Within PET-MAD-S 1.6 (machine-learned potential), the neutral V_Al defect in C15 ScAl₂ (24-atom cell, Sc-rich) is found to have an energy of formation of 1.0 eV. Within DFT-PBE, a (112̄0)-oriented surface of wurtzite cadmium(II) sulfide (6.3 Å film) is found to have a valence band maximum below the vacuum level of 6.1 eV. As measured, CdS (P63mc) has an ionisation energy of 7.21 eV. Within MACE-MPA-0+D3(BJ) (machine-learned potential), monoclinic Sb₄AsTe₄Br (Cm, no. 8) (remark: without LO-TO splitting) is found to have a maximum zone-center phonon frequency (no LO-TO splitting) of 178 cm-1. rhombohedral ordered HfNCl₀.₅Br₀.₅ (R3m, no. 160) was studied in PBE+D3(BJ), where its calculated width of the largest electronic gap close to EF equals 2.002 eV and its calculated HOMO-LUMO energy gap ΔEHL equals 2.002 eV. Within DFT-r2SCAN, the (001) surface of Fe4B3 (C2/c) (3.7 Å film) is found to have a DOS near EF (about ±0.2 eV) of 0.383 states/eV per atom, a spin polarization near the Fermi level of -20.60 % and a maximum spin magnetic moment on a single atom of 2.792 μB. Al5In3P3As2Sb3 (Pm) was studied in HSE06+D3(BJ) (remark: doubtful: it includes the strain energy of another functional's geometry), where its mixing enthalpy with respect to Pm In₈P₃As₂Sb₃ and Pm Al₈P₃As₂Sb₃ equals 12.82 meV/atom. Within DFT-r2SCAN, ZrTiSi2 (Pmc21) is found to have a ΔHf of -0.9 eV atom⁻¹. A nanosheet of monoclinic ordered Mg₀.₅Cd₀.₅Cl₂ (C2/m, no. 12) (2 layers) was studied in PBEsol+D3(BJ), where its valence band maximum below the vacuum level equals 7.9 eV. Within DFT-PBE, the (11-20) surface of TaNbN2 (P-6m2) (7.4 Å film) is found to have an average nearest-neighbor distance ⟨dNN⟩ of 2.105 Å, a slab thickness between the outermost nuclei of 5.929 Å and a minimum distance between any two atoms of 2.009 Å. A (112̄0)-oriented surface of trigonal ordered Si₀.₅Ge₀.₂₅Sn₀.₂₅ (P3m1, no. 156) (8.1 Å film, hydrogen-capped) was studied in DFT-PBE, where its conduction band minimum below the vacuum level equals 3.2 eV. trigonal SrAl₂Si₂ (P3̄m1, no. 164) was studied in PET-OMAD-S (machine-learned potential), where its cell volume per atom equals 22 Å^3/atom. The neutral V_Ge defect (site 4 of 5) in monoclinic ordered Si₀.₅Ge₂.₅N₄ (Pm, no. 6) (42-atom cell) was studied in DFT-PBE, where its average outward breathing displacement of the defect's nearest neighbours equals 0.007 Å and its maximum host-atom displacement equals 0.279 Å. Within DFT (LDA), the (110) surface of HfTi2N2O (I4mm) (4.3 Å film) is found to have a surface formation energy of 1.5 J/m2. Within PET-OMat-S (machine-learned potential), Mg3AsSb (Pmm2) is found to have a B0 of 39 GPa. Within PET-OMat-S (machine-learned potential), trigonal TiTa₇Al₂C₆ (P3m1, no. 156) is found to have a ΔHf of -0.7 eV atom⁻¹. trigonal Rb₂HfF₆ (rubidium hexafluorohafnate) (P3̄m1, no. 164) was studied in DFT-PBE, where its calculated bandgap energy equals 7.1 eV. A nanosheet of monoclinic Bi₄Sb₂Te₉ (C2/m, no. 12) (2 layers) was studied in PBE+D3(BJ), where its valence band maximum below the vacuum level equals 4.9 eV. Within DFT-r2SCAN, cubic Fe₃Si (triiron silicide) (Fm3̄m, no. 225) is found to have a calculated bandgap energy of 0.0 eV. Measurements on it find a band gap of 0 eV (metallic, no gap). A (100)-oriented surface of tetragonal LiBeAs (P4/nmm, no. 129) (7.5 Å film) was studied in PET-MAD-S 1.6+D3(BJ) (machine-learned potential), where its surface formation energy equals 0.9 J/m2. A (001)-oriented surface of monoclinic zirconium oxide (7.8 Å film) was studied in DFT-PBE (remark: doubtful: it includes the strain energy of another functional's geometry), where its surface formation energy equals 1.1 J/m2. In the lab, ZrO2 (monoclinic, P21/c) shows a mean surface energy of 1.9 J/m² (surface enthalpy, derived from calorimetric data). The Sb_Si defect in MnP-type palladium monosilicide (Pnma, no. 62) (1 in 16) was studied in DFT-r2SCAN (remark: doubtful: it includes the strain energy of another functional's geometry), where its energy of substitution equals 1.0 eV. A neutral Ta vacancy (10-fold site) in Ta3GeSi5 (C2) (27-atom cell, from the pure elements) was studied in r²SCAN+rVV10 (remark: doubtful: it includes the strain energy of another functional's geometry), where its energy of formation equals 3.5 eV. Within rev-vdW-DF2, a nanosheet of orthorhombic ordered Sn₀.₅Ge₀.₅S (Pmc2₁, no. 26) (2 layers) (remark: doubtful) is found to have a valence band maximum below the vacuum level of 4.5 eV. Within r²SCAN+D3(BJ), the Br_Te defect in tetragonal HfSiTe (hafnium silicon telluride) (P4/nmm, no. 129) (1 in 8) is found to have an energy of substitution of -0.7 eV. Within DFT-r2SCAN, the B_C defect (next to 4 Ti and 2 W) in triclinic WTi₅C₆ (P1̄, no. 2) (1 in 18) is found to have a DOS near EF (about ±0.4 eV) of 0.246 states/eV per atom. Within DFT-PBEsol, Zr substituting for Cr in rock-salt CrN (Fm-3m) (1 in 16) (remark: not the ground state) is found to have an energy of substitution of -2.7 eV. Within DFT-PBEsol, the (111) surface of Mo (Im-3m) (6.3 Å film) is found to have an average nearest-neighbor distance ⟨dNN⟩ of 2.595 Å, a slab thickness between the outermost nuclei of 5.020 Å and a minimum distance between any two atoms of 2.510 Å. monoclinic ordered W₀.₅Mo₀.₅SSe (Cm, no. 8) was studied in r²SCAN+D3(BJ), where its cell volume per atom equals 19 Å^3/atom. A (0001)-oriented surface of hcp elemental silver (7.1 Å film) was studied in DFT-PBE, where its work function φ equals 4.5 eV. When Ag (Fm-3m) is measured, the work function is 4.74 eV. A sheet of Hf2TiSnS8 (P2/m) (1 layer) was studied in DFT (LDA), where its valence band maximum below the vacuum level equals 6.4 eV. Mg3Al2Cd2 (Cm) was studied in DFT (LDA), where its cell volume per atom equals 19 Å^3/atom. Bi substituting for Te (site 3 of 3) in Mo4S3Se2Te3 (Cm) (1 in 6) was studied in PBE+D3(BJ), where its unit cell dimension a equals 26.67 Å, its b-axis lattice constant equals 3.275 Å, its c-axis length equals 5.682 Å, its average distance from the dopant site to its 3 nearest neighbors equals 2.882 Å and its relative variation of the volume per atom equals -0.216 %.